Simulation summary

Calculations on ReFeAs [P-62m] (at 10 GPa) with GGA-PBE yield a lattice constant a of 5.847 Å, a lattice constant c of 3.864 Å, a density of 13.80 g/cm³, a mean distance to the nearest neighbour of 2.314 Å, a shortest distance from Fe to its first shell of neighbours of 2.226 Å and a longest distance from Fe to its first shell of neighbours of 2.865 Å.

With GGA-PBE, we obtain for LaPdGa2 [Cmmm, No. 65] (-1% [001] uniaxial strain) a volume of 21.6 Å³ per atom.

Calculations on ZrSi4C3Ge2 [P3m1, No. 156] with LDA (remark: doubtful: it includes the strain energy of another functional's geometry) yield an energy of formation of 0.08 eV per atom.

With PBE+D3(BJ), we obtain for TaPt3S6Te2 [P-6m2] a density of states within about 0.4 eV of the Fermi level of 0.608 states/eV per atom.

Calculations on LuCuSSe [I41md, No. 109] with r²SCAN yield a hole mass (harmonic mean over directions) of 0.726 m_e.

With MACE-MPA-0 (machine-learned potential), we obtain for Ag2Cu3NiSn2 [R3m] a lowest optical phonon at the zone centre (negative if imaginary) of 32.76 cm⁻¹.

Calculations on ordered Ta0.5Nb0.5WSi4 [Cmm2, No. 35] (Cmm2-type order, 50% pairs of dissimilar atoms) with PET-OMAD-S (machine-learned potential) yield a volume of 13.9 Å³ per atom.

Calculations on zinc selenide with PBE0 yield a calculated smallest direct gap of 2.840 eV. Experiment gives it a band gap of 2.58 eV (sphalerite, at Γ).

With PET-OMat-S (machine-learned potential), we obtain for NiRhAsBi [P3m1, No. 156] a lowest optical phonon at the zone centre (negative if imaginary) of 91.83 cm⁻¹.

Calculations on LiInTi2O6 [R3, No. 146] with GGA-PBEsol yield a volume of 10.8 Å³ per atom.

Calculations on GaAl2 [P-3m1] with SCAN (remark: doubtful: it includes the strain energy of another functional's geometry) yield an energy of formation of 0.02 eV per atom.

Calculations on fluorite-type barium fluoride ((110) in-plane biaxial strain of -1%) with HSE06@PBE yield a calculated smallest direct gap of 8.764 eV. As measured, unstrained BaF2 (fluorite, Fm-3m) has a smallest direct gap of 11.0 eV (single crystal, Γ15-Γ1 interband transition, above exciton peak, reflection spectra).

With GGA-PBEsol, we obtain for aluminum phosphate [P21, No. 4] (remark: doubtful: it includes the strain energy of another functional's geometry) an energy of formation of -2.69 eV per atom. Experiment gives AlPO4 (hexagonal, P3121) a formation enthalpy of -1734 kJ/mol (298.15 K).

Calculations on a sheet of TiS2 with GGA-PBE yield an electron affinity of 5.72 eV.

Calculations on alpha-manganese sulfide ((001) in-plane biaxial strain of -1.2%) with revPBE (remark: not the ground state) yield a net moment of 2.25 μB per atom.

Calculations on VMnZn [Ama2, No. 40] with GGA-PBE yield a density of states within about 0.4 eV of the Fermi level of 0.907 states/eV per atom.

Calculations on MnSnTa2O8 [C2/m, No. 12] with r²SCAN yield a largest spin moment on one atom of 4.420 μB.

With GFN1-xTB (tight binding), we obtain for GeSiC2 [R3m] (at 3 GPa) a volume of 12.5 Å³ per atom.

Calculations on rock-salt strontium selenide (+2.4% uniaxial deformation along [001], cell otherwise fixed) with GLLB-SC yield a hole mass (harmonic mean over directions) of 0.533 m_e.

Calculations on Ag2PdSn [Pm, No. 6] with MACE-MPA-0 (machine-learned potential) yield a volume of 18.4 Å³ per atom.

Calculations on MoNbN2 [P3m1] with GGA-PBE yield a density of states at the Fermi level of 0.606 states/eV per atom and a mean Fermi velocity of 3.289 10⁵ m/s.

Calculations on ZrRuN2 [P4/mmm, No. 123] (fixed ZrCrN2 cell) with HSE06 yield a calculated band gap of 0.00 eV.

With PET-OMAD-S (machine-learned potential), we obtain for ordered In0.5Al0.5As0.5Sb0.5 [R3m, No. 160] ((0001) in-plane biaxial strain of -3.6%) a lowest optical phonon at the zone centre (negative if imaginary) of 39.63 cm⁻¹.

Calculations on ordered AlAs0.5Sb0.5 [P-4m2, No. 115] with GGA-PBEsol yield a lattice constant a of 4.190 Å, a lattice constant c of 5.926 Å, a density of 4.001 g/cm³ and a mean distance to the nearest neighbour of 2.535 Å.